First-principles data

- Co7Sn (Fm-3m): PBEsol+DMFT largest lasting moment of a d shell in the paramagnet 0.897 μB, largest instantaneous moment of a d shell 1.686 μB, mass enhancement of the quasiparticles 2.095
- F5KMnRb (Pmmm): PBEsol+DMFT largest lasting moment of a d shell in the paramagnet 3.914 μB, largest instantaneous moment of a d shell 3.964 μB
- GeNi2S4 (Fd-3m), +3% equibiaxial strain in (001), other strain components zero: PBEsol+DMFT largest lasting moment of a d shell in the paramagnet 0.597 μB, largest instantaneous moment of a d shell 1.197 μB, mass enhancement of the quasiparticles 2.124
- BaRh3Zn2 (P6/mmm), -1.2% (0001) biaxial strain: PBEsol+DMFT largest lasting moment of a d shell in the paramagnet 0.151 μB, largest instantaneous moment of a d shell 1.095 μB, mass enhancement of the quasiparticles 1.289
- BaFeLaMg2 (P4/mmm), -2% (001) biaxial strain: PBEsol+DMFT largest lasting moment of a d shell in the paramagnet 0.577 μB, largest instantaneous moment of a d shell 1.772 μB, mass enhancement of the quasiparticles 1.353
- Co3Ge2Nb (P4/mmm): PBEsol+DMFT largest lasting moment of a d shell in the paramagnet 0.283 μB, largest instantaneous moment of a d shell 1.730 μB, mass enhancement of the quasiparticles 1.492
- Mo3Ti5 (P4/mmm), [001] axis strained by -2.25%, remaining dimensions unchanged: PBEsol+DMFT largest lasting moment of a d shell in the paramagnet 0.184 μB, largest instantaneous moment of a d shell 1.759 μB, mass enhancement of the quasiparticles 1.168
- C12H11Cl3CoN6 (P-1), P = 2 GPa: PBEsol+DMFT largest lasting moment of a d shell in the paramagnet 2.825 μB, largest instantaneous moment of a d shell 2.859 μB
- CoIn2O6Ti (R3), +2.25% (0001) biaxial strain: PBEsol+DMFT largest lasting moment of a d shell in the paramagnet 2.858 μB, largest instantaneous moment of a d shell 2.884 μB
- HfTiZr2O2 (P1), at 3 GPa: PBEsol+DMFT largest lasting moment of a d shell in the paramagnet 0.090 μB, largest instantaneous moment of a d shell 1.509 μB, mass enhancement of the quasiparticles 1.072
- Mn4Pd3Ni (I4/mmm): PBEsol+DMFT largest lasting moment of a d shell in the paramagnet 3.847 μB, largest instantaneous moment of a d shell 3.943 μB
- Al2N2Ti3V (P-3m1): PBEsol+DMFT largest lasting moment of a d shell in the paramagnet 0.190 μB, largest instantaneous moment of a d shell 1.856 μB, mass enhancement of the quasiparticles 1.201
- MoO6SnZr (Cm): PBEsol+DMFT largest lasting moment of a d shell in the paramagnet 1.771 μB, largest instantaneous moment of a d shell 2.165 μB
- Ag3Co4Ni (R-3m), lattice parameters set to Co4NiCu3 values: PBEsol+DMFT largest lasting moment of a d shell in the paramagnet 0.914 μB, largest instantaneous moment of a d shell 1.604 μB, mass enhancement of the quasiparticles 2.486
- Fe2MnNi2Pd (Pmmm): PBEsol+DMFT (remark: not the ground state) largest lasting moment of a d shell in the paramagnet 3.113 μB, largest instantaneous moment of a d shell 3.386 μB
- GaNTi3 (Cmcm): PBEsol+DMFT largest lasting moment of a d shell in the paramagnet 0.123 μB, largest instantaneous moment of a d shell 1.582 μB, mass enhancement of the quasiparticles 1.198